At the r2SCAN meta-GGA level, In₈WP₇F₄₈ [P1̄, triclinic] shows a volume per atom of 15 Å3/atom.